r²SCAN run on oxygen interstitial in low-density a-InGaZnO₄ with a density of 4.75 g cm⁻³, site with a peroxo group for q = 0, binding Zn (1.92 Å) and In (2.20 Å) through one O, and two In (2.14, 2.31 Å) through the other (remark: a learned potential made the glass; not checked against measurements, and a related check on crystals missed; the RPA puts such levels lower in energy; one site in one model; includes a lasting rearrangement of the glass) finished: trap depth Ec − Et (2-/0) = 0.67 eV